DFT results

crystal  space group  case  method  remark  result
gaseous Cu(Me-amd)2⁻  -  singlet, rearranged, anion of: bis(N,N'-dimethylacetamidinato)copper  ωB97X-D3(BJ)  -  Hirshfeld charge of the copper atom 0.33 e
the reaction SiH2I2* → SiH2I* + I* on Co/Si-terminated CoSi(100) precovered with 5.1 I per nm²  -  1.17 nm² cell  harmonic transition-state theory on RPBE//rev-vdW-DF2  it may split as it lands; the layer rearranges into a higher form than its reference, and a lower one may exist; the search may have missed a lower arrangement of the layer; only an estimate, as no saddle converged; the reactant is unbound in this method, so this means little  log10 k_fwd (s⁻¹) at 200 °C -16.2; log10 k_fwd (s⁻¹) at 300 °C -11.4; log10 k_fwd (s⁻¹) at 400 °C -7.9
amorphous indium gallium zinc oxide with an atomic ratio of In:Ga:Zn = 2:1:3  -  Ga atom (neighbours O at 1.82, 1.84, 1.86 and 1.89 Å; nearest metal Zn at 2.94 Å), defect-free, quenched sample 3  r2SCAN meta-GGA  not checked against measurements; a learned potential made the glass  initial-state Ga 1s core-level binding energy shift relative to the Ga average in the defect-free film 0.26 eV
surface reaction AlI3(ads) → AlI2(ads) + I(ads) on Al/Rh-terminated RhAl(110) initially covered with PF3 at 3.0 per nm²  -  1.01 nm² cell  harmonic transition-state theory on r2SCAN+rVV10//rev-vdW-DF2  the same calculation in rev-vdW-DF2 missed its lab check on clean surfaces' barriers; a bond is so stretched that an adsorbate may be little more than its pieces; an adsorbed state may be short-lived; it may split as it lands; the layer rearranges into a higher form than its reference, and a lower one may exist; no saddle, as the path falls straight to the products; may be too fast, as any rise to the separated fragments isn't counted  log10 k_fwd (s⁻¹) at 200 °C 10.4; log10 k_fwd (s⁻¹) at 300 °C 10.8; log10 k_fwd (s⁻¹) at 400 °C 11.0
amorphous indium gallium zinc oxide with an atomic ratio of In:Ga:Zn = 2:1:2  -  O atom (of those within 4 Å) whose 1s level changes most at an O vacancy holding one H (charge +1)  HSE06 ΔSCF on r2SCAN geometries  not checked against measurements; a learned potential made the glass; without the cell's charged background, about 0.2 eV higher per unit of positive charge; some sites include a lasting rearrangement of the glass  average O 1s binding energy shift of 21 sites with respect to the O average in the defect-free film 0.11 eV; lowest of 21 site-resolved oxygen 1s binding-energy shifts, with the oxygen mean in the defect-free film taken as zero -0.49 eV; highest O 1s core-level shift among 21 sites, relative to the mean O 1s binding energy of the defect-free film 0.90 eV
Mo  Im-3m  substitutional-interstitial Ni-C pair (Ni on the Mo site), 108-site supercell, 1.83 Å apart, sharing 4 host neighbours, C beside 5 Mo  r2SCAN meta-GGA  -  d_min(C-Mo) 2.06 Å
reaction Ru(cymene)(chd)* → Ru(chd)* + cymene* on Ru(10-15)  -  chd: 1,3-cyclohexadiene, cymene: p-cymene  harmonic transition-state theory on optB88-vdW//rev-vdW-DF2  the same calculation in rev-vdW-DF2 missed its lab check on barriers; an adsorbate's ring lies on the surface, and has nearly left its metal; the barrier may be too low, as DFT didn't follow the whole path  log10 k_fwd (s⁻¹) at 200 °C 6.0; log10 k_fwd (s⁻¹) at 300 °C 7.2; log10 k_fwd (s⁻¹) at 400 °C 8.0
orthorhombic (Pca2_1) Hf0.5Zr0.5O2(111) ferroelectric capacitor with Ru(0001) electrodes at zero bias  -  6 cation planes thick, ordered alloy, hcp Ru strained to fit the film, abrupt single-domain model, polarization counted from cubic fluorite, with Zr in place of all the outermost cations at its top interface, polarized away from the top interface, at the interface that the polarization points toward  r2SCAN+rVV10  not checked against measurements  number of contacts per unit area between film Hf and electrode Ru atoms 13.3 per nm²; closest Hf(film)···Ru(electrode) contact 2.99 Å; average Hf(film)–Ru(electrode) contact distance 3.29 Å
ordered Ga0.25Al0.75P  P-43m  W_Al, an ordered alloy  DD-RSH-CAM  spin-orbit coupling matters here, and is left out; less sure for a partly filled d or f shell; a charge may not be stable  E(2+/+) - E_VBM 0.03 eV; E_CBM - E(2+/+) 2.43 eV
monoclinic HfO2  -  (W_Hf + Si_Hf) complex, net spin 0 μB at charge +2 and 1 μB at charge +1  DD-r2SCAN  the host also self-traps holes; such barriers missed their lab check, and real ones can be far lower  classical barrier for hole capture at charge state +1 (configuration-coordinate diagram) 1.92 eV; non-radiative hole-capture barrier by Marcus theory, starting from charge state +1 1.69 eV
Mn adatom on Rh(110)  -  -  transition-state theory on RPBE with PBEsol's prefactor  the same calculation in r2SCAN+rVV10 missed its lab check on barriers  jump rate per path in the next-easiest direction after the easiest at 25 °C 2.1e-07 s⁻¹; jump rate per path in the next-easiest direction after the easiest at 100 °C 0.0015 s⁻¹; jump rate per path in the next-easiest direction after the easiest at 250 °C 37 s⁻¹; jump rate per path in the next-easiest direction after the easiest at 400 °C 10000 s⁻¹
4H-CSi  -  (Mg_Si + F_C) complex, in its lowest form at each charge  r2SCAN meta-GGA  not checked against measurements  algebraically smallest eigenvalue of Pij, the elastic dipole tensor, in the +1 charge state with EF at the valence-band edge (positive if the crystal expands) 9.5 eV; second-largest principal value of the elastic dipole tensor Pij at q = +1 with the Fermi level at the valence band edge (positive sign for expansion) 12.7 eV; most positive principal value of the elastic dipole tensor for charge state +1, Fermi level pinned at the VBM (positive for an expansive defect) 17.1 eV
reaction Cu(Cp)* → Cu(cyclo[CCHCHCHCH])* + H* on Al/Cu-terminated η2-CuAl(001) (axes b < c < a)  -  -  rev-vdW-DF2  -  breaking C-H bond distance at the TS 1.58 Å; ν‡ (magnitude of the imaginary frequency, fixed slab) 1103 cm^-1; Q_ads^TS (Bader, net) -1.54 e; ZPVE correction to the forward barrier height -0.21 eV
near-interface C_O plus H in an a-Al2O3/a-InGaZnO4 stack  -  1.2 Å into the amorphous InGaZnO4 from interface 1  HSE06 hybrid DFT  one site in one model; the glass itself may hold the carrier; the passivant doesn't stay bonded at the defect; includes a wider rearrangement of the stack; an unsure charge correction; its depth differs with its charge; this method missed its lab check  defect level (+7/+5) above EV of a-InGaZnO4 2.18 eV
the reaction SiH2I2* → SiHI2* + H* on Ni/Si-terminated NiSi(111) precovered with 0.6 iPr-dad per nm²  -  1.54 nm² cell, iPr-dad: 1,4-diisopropyl-1,4-diazabutadiene  harmonic transition-state theory on optB88-vdW//rev-vdW-DF2  the same calculation in rev-vdW-DF2 missed its lab check on clean surfaces' barriers; a lower path, on which other bonds change too, may exist; further bonds break past the saddle  base-10 logarithm of the per-site reverse rate constant in s⁻¹ at 300 °C and unit coverages 1.2; common logarithm of the reaction probability per surface collision from the gas phase at 300 °C, layer blocking not included 0.0
V_Si near the interface of HfO2/SiO2 on Si0.75Ge0.25(001) strained to Si  -  7.3 Å into the Si0.75Ge0.25 from interface 4, the lower (001) face of Si0.75Ge0.25 against SiO2, at a site bonded to 1 Ge + 3 Si  HSE06 hybrid DFT  one site in one model; a nearby site is lower; a lower state of another sort isn't counted; includes a wider rearrangement of the stack; the carrier is trapped on other atoms nearby; this method missed its lab check  ε_vert(+1→0) − E_VBM(Si0.75Ge0.25) 0.14 eV; relaxation energy after the vertical transition from charge +1 to 0 0.12 eV; ε_vert(0→+1) − E_VBM(Si0.75Ge0.25) -0.10 eV; relaxation energy after the vertical transition from charge 0 to +1 0.12 eV; mass-weighted atomic displacement on charge capture or emission, ΔQ (+1/0) 2.1 amu^½ Å
orthorhombic (Pca2_1) HfO2(001) ferroelectric capacitor with Mo(110) electrodes at zero bias  -  8 cation planes thick, bcc Mo strained to fit the film, abrupt single-domain model, polarization counted from cubic fluorite, with 1/2 N added for each outermost cation at its top interface, polarized toward the top interface, planes counted from the interface that the polarization points away from  r2SCAN+rVV10  not checked against measurements  plane-resolved DOS at E = EF in cation plane no. 7 0.0066 per eV per cation; plane-resolved DOS at E = EF in cation plane no. 8 0.13 per eV per cation
a-GaZnO (Ga:Zn = 1:1)  -  Zn atom (bonded to 4 O at 1.96 to 1.99 Å), defect-free, quenched sample 4  LAK on r2SCAN geometries  such values missed their lab check; a learned potential made the glass  C_Q(⁶⁷Zn) -8.1 MHz
SiO2 (amorphous, 4.1 surface OH per nm²)  -  O atom (in a molecule with no bond to the surface; bonded to C; accepting 2 H bonds from O) of intact adsorbed HCHO, coverage 0.69 per nm²  r2SCAN on r2SCAN+rVV10 geometries  one small patch, and a learned potential made the glass; the surface is metastable, as it has a lower form; at best metastable, as a reacted form is lower; less sure, as electrons probably drifted into a level that the hole pulls down  Bader charge of O with the core hole (hole charge included) -0.66 e; ΔN_Bader of the adsorbate (core-hole state minus ground state, overestimates charge transfer) 0.25
Si0.5Ge0.5(100)-(2×1) slab whose dimer atoms each carry one H  -  reaction Si-H* + ZrCp(NMe2)3 → Si-Zr(C5H5)(NMe2)2* + HNMe2 (ligand exchange on a hydrogen-ended surface), 1.22 nm² cell  HSE06-D3(BJ)//r2SCAN+rVV10  not checked against measurements; one random arrangement of the alloy  reactant adsorption energy (negative if bound) -0.81 eV; E(separated products) − E(separated reactants) -0.61 eV; reaction energy excluding product desorption (separated reactants to adsorbed products) -0.99 eV; E_des of the gaseous product 0.38 eV
V-substituted 3C-SiC (F-43m) at a doping level of 3.0×10²¹ atoms/cm³ (6.25% of Si lattice positions)  -  periodic array of neutral dopants, at the undoped r2SCAN lattice, site symmetry -42m, no spin-orbit coupling  r2SCAN meta-GGA  not checked against measurements; another form is close in energy, and other methods may prefer it  calculated mean in-gap impurity-band position ⟨EIB⟩ − E_VBM (majority spin) 1.39 eV; calculated bottom of the majority-spin impurity band in the band gap, measured from the valence band maximum 1.29 eV; calculated top of the majority-spin in-gap impurity band relative to the VBM 1.49 eV; in-gap impurity band filling (majority spin) 100 %; percentage vanadium character of the dopant-induced in-gap band in the majority spin channel 82 %; weight of the majority-spin in-gap impurity band on the neighbors of V 4 %
vacant O site near the interface of the HfO2/SiO2 stack on the (001) face of Si  -  2.8 Å into the amorphous HfO2 from interface 3, the second interface of SiO2 with HfO2, at a site bonded to 4 Hf  HISS  one site in one model; a metastable level in HSE06; a nearby site is lower; a lower state of another sort isn't counted; the same calculation in HSE06 missed its lab check  +1/0 trap level above the silicon valence band edge 0.51 eV
RhSi  Pnma  diffusion of interstitial platinum, axes b < a < c  PBEsol on r2SCAN geometries  not checked against measurements  migration energy along [010] 0.86 eV; migration energy for three-dimensional diffusion 2.25 eV; solution energy at the highest saddle point, relative to bulk Pt 3.66 eV; E_int − E_min, with E_int for the true interstitial and E_min for the lowest-energy form, on a host site 0.33 eV; direct interstitial hopping barrier (no intermediate substitutional configuration) 1.50 eV
3C-SiC (F-43m) with O on 3.12% of the Si sites (1.5×10²¹ cm⁻³)  -  periodic array of neutral dopants, at the undoped r2SCAN lattice, second-lowest competing form, site symmetry -43m  r2SCAN meta-GGA  not checked against measurements  energy relative to the preferred form with site symmetry mm2 0.57 eV; mean bond distance between the oxygen atom and its first neighbours 1.948 Å; O displacement from the substitutional site 0.00 Å
hafnon (HfO4Si)  -  (Ti_Hf + F_O) complex, charge -1, spin 1, about Cs symmetry, nucleus: Ti with 7 O at 2.11 to 2.36 Å, part of the defect and with the most spin  HSE06 hybrid DFT  -  Voronoi atomic spin population ρ 1.735 electrons; s-orbital spin population in the atom's PAW sphere 0.008 electrons; p-projected spin magnetization within the atom's PAW sphere 0.009 electrons; d contribution to the site's PAW-sphere spin magnetisation 1.655 electrons
interstitial H in amorphous In-Mg oxide (In:Mg = 5:1)  -  mean over samples  r2SCAN meta-GGA  a learned potential made the glass; the activation energy is too high, to judge by measurements on In-Ga-Zn oxides  minimax barrier for long-range diffusion starting at the lowest-energy site, charge state +1 1.28 eV
amorphous In-Ga-Zn oxide (In:Ga:Zn = 4:1:1)  -  Ga atom (bonded to 4 O; 3.13 Å from the defect) at an O vacancy (charge +2; the missing O was bonded to 2 In and 1 Ga; nearest metals In at 2.0 Å, Ga at 2.1 Å, In at 2.7 Å, Zn at 3.1 Å and Ga at 3.1 Å)  HSE06 on r2SCAN geometries  such values missed their lab check; a learned potential made the glass  NQCC C_Q for Ga-71 12.7 MHz
two GaSe-type Ga2SSe layers, S-Ga-Ga-Se (from the bottom) on Se-Ga-Ga-S (from the bottom), AbbA CbbC stacked  -  sites lettered from the bottom, anions in capitals  optB86b-vdW  not checked against measurements  valence band edge Ev relative to the vacuum above the top surface -5.728 eV; vacuum-aligned CBM (top-side vacuum reference) -4.012 eV
amorphous In-Ga-Zn oxide (In:Ga:Zn = 1:3:2)  -  O atom (bonded to 2 Ga and 1 Zn at 1.85 to 1.93 Å), defect-free, quenched sample 8  r2SCAN with semicore states  such values missed their lab check; a learned potential made the glass  ¹⁷O quadrupole coupling C_Q (eQV_zz/h) 4.81 MHz
exchange reaction SiH(CH3)2(N(CH3)2) (g) + SiH4 (g) → SiH2(CH3)(N(CH3)2) (g) + SiH3CH3 (g)  -  -  ωB97X-D3(BJ)  -  d(Si-C) for the reacting bond of reactant 1 1.87 Å; Mayer bond order of the first reactant's reacting silicon–carbon bond 1.12; q_Hirshfeld(Si) in the first reactant 0.39 e; reacting Si-H bond distance in reactant 2 1.48 Å; BO_Mayer(Si–H) of the reacting bond in reactant 2 0.96; q(Si) (Hirshfeld, second reactant) 0.29 e
bare Nb(110)  -  ordered monolayer of the carboxylic acid C13H26O2 (R-COOH → RCOO* + ½ H2, R = dodecyl), 5.21 molecules per nm², 2 per cell  rev-vdW-DF2  this kind of calculation missed its lab check; such tilts were far too large; a carboxylate has bent over, and binds through its carbon too  average tail tilt angle from the surface normal 30 deg
aqueous conversion of [Pb(HPO4)(H2O)4] (roughly square pyramidal, singlet, ligand bound by 1 phosphoryl O, protonated at phosphoryl O) to [Pb(HPO4)(H2O)2] (trigonal pyramidal, singlet, ligand bound by 1 phosphoryl O, protonated at phosphoryl O)  -  balanced by liquid water; ligand, in any protonation state: phosphate  ωB97M-V/SMD//B3LYP-D4 with no outer waters  not checked against measurements  ΔG° at 25 °C -16.9 kJ mol⁻¹